DFT results

amorphous In-Ga-Zn oxide (In:Ga:Zn = 10:1:1), O atom (bonded to 3 In; 2.43 Å from the defect) at interstitial H (charge +1; as a hydroxyl; nearest metals In at 2.6 Å, In at 2.7 Å, In at 2.7 Å, Ga at 2.9 Å and In at 3.0 Å) by r2SCAN meta-GGA (remark: not checked against measurements; a learned potential made the glass; without the cell's charged background, about 0.2 eV higher per unit of positive charge; with the core hole its sign may differ) -> initial-state O 1s core-level shift (CLS) from the mean O binding energy in the defect-free film -0.26 eV, O 1s binding energy shift without final-state effects, relative to the same atom in the absence of the defect 0.18 eV
amorphous oxide with a metal composition of In:Ga:Zn = 1:1:4, O atom (bonded to 1 In, 1 Ga and 1 Zn; 3.70 Å from the defect) at an O vacancy holding two H (charge 0; as two H on metals; the missing O was bonded to 1 Ga and 2 Zn; nearest metals Zn at 1.8 Å, Zn at 1.9 Å, Ga at 2.4 Å, Zn at 3.3 Å and Ga at 3.3 Å) by r2SCAN meta-GGA (remark: not checked against measurements; a learned potential made the glass; with the core hole its sign may differ) -> initial-state O 1s core-level shift (CLS) from the mean O binding energy in the defect-free film -0.17 eV, O 1s binding energy shift without final-state effects, relative to the same atom in the absence of the defect 0.04 eV
low-density amorphous InGaZnO₄ (4.75 g/cm³), O atom (bonded to 1 In and 2 Ga; 3.36 Å from the defect) at interstitial H (charge +1; as a hydroxyl; nearest metals Ga at 2.4 Å, In at 2.7 Å, Ga at 3.3 Å, Zn at 3.5 Å and Ga at 3.7 Å) by r2SCAN meta-GGA (remark: not checked against measurements; a learned potential made the glass; without the cell's charged background, about 0.2 eV higher per unit of positive charge; with the core hole its sign may differ) -> initial-state O 1s core-level shift (CLS) from the mean O binding energy in the defect-free film 0.93 eV, O 1s binding energy shift without final-state effects, relative to the same atom in the absence of the defect 0.82 eV
amorphous oxide with a metal composition of In:Ga:Zn = 2:1:2, O atom (bonded to 1 In and 3 Zn; 3.21 Å from the defect) at an O vacancy holding two H (charge 0; as two H on metals; the missing O was bonded to 1 In, 1 Ga and 2 Zn; nearest metals Zn at 2.0 Å, Zn at 2.0 Å, Ga at 2.5 Å, In at 2.8 Å and Zn at 3.1 Å) by r2SCAN meta-GGA (remark: not checked against measurements; a learned potential made the glass; includes a lasting rearrangement of the glass; with the core hole its sign may differ) -> initial-state O 1s core-level shift (CLS) from the mean O binding energy in the defect-free film 0.50 eV, O 1s binding energy shift without final-state effects, relative to the same atom in the absence of the defect 0.33 eV
amorphous oxide with a metal composition of In:Ga:Zn = 4:2:3, O atom (bonded to 3 In and 1 Ga; 2.50 Å from the defect) at interstitial H (charge +1; as a hydroxyl; nearest metals Ga at 2.4 Å, Zn at 2.5 Å, In at 2.5 Å, Zn at 2.7 Å and In at 2.7 Å) by r2SCAN meta-GGA (remark: not checked against measurements; a learned potential made the glass; without the cell's charged background, about 0.2 eV higher per unit of positive charge; with the core hole its sign may differ) -> initial-state O 1s core-level shift (CLS) from the mean O binding energy in the defect-free film 0.57 eV, O 1s binding energy shift without final-state effects, relative to the same atom in the absence of the defect 0.21 eV
amorphous In-Ga oxide (In:Ga = 1:1), O atom (bonded to 2 In and 1 Ga; 3.38 Å from the defect) at an O vacancy holding one H (charge -1; as H on metal; the missing O was bonded to 2 In and 1 Ga; nearest metals In at 1.8 Å, In at 2.1 Å, Ga at 2.1 Å, In at 3.7 Å and Ga at 3.7 Å) by r2SCAN meta-GGA (remark: not checked against measurements; a learned potential made the glass; metals trap two of the electrons, and in HSE06 such forms are almost never as stable as charge +1; without the cell's charged background, about 0.2 eV higher per unit of positive charge; with the core hole its sign may differ) -> initial-state O 1s core-level shift (CLS) from the mean O binding energy in the defect-free film 0.17 eV, O 1s binding energy shift without final-state effects, relative to the same atom in the absence of the defect 0.06 eV
amorphous oxide with a metal composition of In:Ga:Zn = 3:1:1, O atom (bonded to 2 In, 1 Ga and 1 Zn; 4.00 Å from the defect) at interstitial H (charge -1; as a hydroxyl; nearest metals In at 2.4 Å, In at 2.5 Å, In at 2.9 Å, Ga at 2.9 Å and Ga at 3.3 Å) by r2SCAN meta-GGA (remark: not checked against measurements; a learned potential made the glass; metals trap two of the electrons, and in HSE06 such forms are almost never as stable as charge +1; without the cell's charged background, about 0.2 eV higher per unit of positive charge; with the core hole its sign may differ) -> initial-state O 1s core-level shift (CLS) from the mean O binding energy in the defect-free film 0.22 eV, O 1s binding energy shift without final-state effects, relative to the same atom in the absence of the defect 0.04 eV
amorphous oxide of In and Ga in the atomic ratio 3:1, O atom (bonded to 4 In; 3.05 Å from the defect) (the lower in shift of 2 such) at an O vacancy holding two H (charge +2; as one H on metal and a hydroxyl; the missing O was bonded to 3 In; nearest metals In at 1.8 Å, In at 2.2 Å, In at 2.3 Å, In at 3.7 Å and In at 3.7 Å) by r2SCAN meta-GGA (remark: not checked against measurements; a learned potential made the glass; without the cell's charged background, about 0.2 eV higher per unit of positive charge; with the core hole its sign may differ) -> initial-state O 1s core-level shift (CLS) from the mean O binding energy in the defect-free film 0.13 eV, O 1s binding energy shift without final-state effects, relative to the same atom in the absence of the defect 0.03 eV
amorphous oxide with a metal composition of In:Ga:Zn = 3:1:2, O atom (bonded to 1 In, 1 Ga and 1 Zn; 3.61 Å from the defect) at interstitial H (charge -1; as H on metal; nearest metals In at 1.7 Å, In at 3.1 Å, In at 3.3 Å, Ga at 3.6 Å and Zn at 3.7 Å) by r2SCAN meta-GGA (remark: not checked against measurements; a learned potential made the glass; usually not the lowest form at this charge; without the cell's charged background, about 0.2 eV higher per unit of positive charge; with the core hole its sign may differ) -> initial-state O 1s core-level shift (CLS) from the mean O binding energy in the defect-free film -0.05 eV, O 1s binding energy shift without final-state effects, relative to the same atom in the absence of the defect 0.11 eV
amorphous In-Zn oxide (In:Zn = 5:1), O atom (bonded to 3 In; 2.99 Å from the defect) at interstitial H (charge -1; as a hydroxyl; nearest metals In at 2.5 Å, In at 2.6 Å, In at 2.6 Å, In at 2.7 Å and In at 3.0 Å) by r2SCAN meta-GGA (remark: not checked against measurements; a learned potential made the glass; it may ionize in a larger cell; metals trap two of the electrons, and in HSE06 such forms are almost never as stable as charge +1; includes a lasting rearrangement of the glass; without the cell's charged background, about 0.2 eV higher per unit of positive charge; with the core hole its sign may differ) -> initial-state O 1s core-level shift (CLS) from the mean O binding energy in the defect-free film 0.01 eV, O 1s binding energy shift without final-state effects, relative to the same atom in the absence of the defect -0.02 eV
amorphous oxide with a metal composition of In:Ga:Zn = 1:1:2, O atom (bonded to 2 In and 2 Zn; 3.45 Å from the defect) at an O vacancy holding two H (charge +2; as one H on metal and a hydroxyl; the missing O was bonded to 1 In, 1 Ga and 2 Zn; nearest metals In at 2.0 Å, Zn at 2.2 Å, Zn at 2.4 Å, Ga at 2.6 Å and Zn at 3.5 Å) by r2SCAN meta-GGA (remark: not checked against measurements; a learned potential made the glass; includes a lasting rearrangement of the glass; without the cell's charged background, about 0.2 eV higher per unit of positive charge; with the core hole its sign may differ) -> initial-state O 1s core-level shift (CLS) from the mean O binding energy in the defect-free film 0.12 eV, O 1s binding energy shift without final-state effects, relative to the same atom in the absence of the defect 0.02 eV
amorphous oxide with a metal composition of In:Ga:Zn = 1:3:2, O atom (bonded to 1 In, 1 Ga and 1 Zn; 3.16 Å from the defect) at interstitial H (charge -1; as H on metal; nearest metals Ga at 1.6 Å, Ga at 2.5 Å, Zn at 2.8 Å, Zn at 2.9 Å and Zn at 3.4 Å) by r2SCAN meta-GGA (remark: not checked against measurements; a learned potential made the glass; usually not the lowest form at this charge; includes a lasting rearrangement of the glass; without the cell's charged background, about 0.2 eV higher per unit of positive charge; with the core hole its sign may differ) -> initial-state O 1s core-level shift (CLS) from the mean O binding energy in the defect-free film -0.08 eV, O 1s binding energy shift without final-state effects, relative to the same atom in the absence of the defect 0.01 eV
amorphous oxide with a metal composition of In:Ga:Zn = 2:1:1, O atom (bonded to 2 In and 1 Zn; 3.39 Å from the defect) at an O vacancy (charge 0; the missing O was bonded to 4 In; nearest metals In at 1.7 Å, In at 1.9 Å, In at 2.4 Å, In at 2.7 Å and In at 3.6 Å) by r2SCAN meta-GGA (remark: not checked against measurements; a learned potential made the glass; with the core hole its sign may differ) -> initial-state O 1s core-level shift (CLS) from the mean O binding energy in the defect-free film -0.04 eV, O 1s binding energy shift without final-state effects, relative to the same atom in the absence of the defect -0.07 eV
amorphous oxide of In and Zn in the atomic ratio 1:3, O atom (bonded to 1 In and 3 Zn; 3.49 Å from the defect) at an O vacancy (charge +2; the missing O was bonded to 1 In and 3 Zn; nearest metals Zn at 2.1 Å, In at 2.2 Å, Zn at 2.3 Å, Zn at 2.4 Å and In at 3.4 Å) by r2SCAN meta-GGA (remark: not checked against measurements; a learned potential made the glass; includes a lasting rearrangement of the glass; without the cell's charged background, about 0.2 eV higher per unit of positive charge; with the core hole its sign may differ) -> initial-state O 1s core-level shift (CLS) from the mean O binding energy in the defect-free film 0.15 eV, O 1s binding energy shift without final-state effects, relative to the same atom in the absence of the defect 0.12 eV
amorphous In₂O₃, O atom (bonded to 4 In; 3.01 Å from the defect) at interstitial H (charge +1; as a hydroxyl; nearest metals In at 2.6 Å, In at 2.6 Å, In at 2.7 Å, In at 3.1 Å and In at 3.3 Å) by r2SCAN meta-GGA (remark: not checked against measurements; a learned potential made the glass; without the cell's charged background, about 0.2 eV higher per unit of positive charge; with the core hole its sign may differ) -> initial-state O 1s core-level shift (CLS) from the mean O binding energy in the defect-free film -0.10 eV, O 1s binding energy shift without final-state effects, relative to the same atom in the absence of the defect -0.06 eV
amorphous In-Ga-Zn oxide (In:Ga:Zn = 5:1:3), O atom (bonded to 2 In and 1 Zn; 3.07 Å from the defect) at an O vacancy (charge 0; the missing O was bonded to 1 Ga and 2 Zn; nearest metals Ga at 1.6 Å, Zn at 1.7 Å, Zn at 1.7 Å, Zn at 3.0 Å and Zn at 3.2 Å) by r2SCAN meta-GGA (remark: not checked against measurements; a learned potential made the glass; with the core hole its sign may differ) -> initial-state O 1s core-level shift (CLS) from the mean O binding energy in the defect-free film -0.15 eV, O 1s binding energy shift without final-state effects, relative to the same atom in the absence of the defect 0.14 eV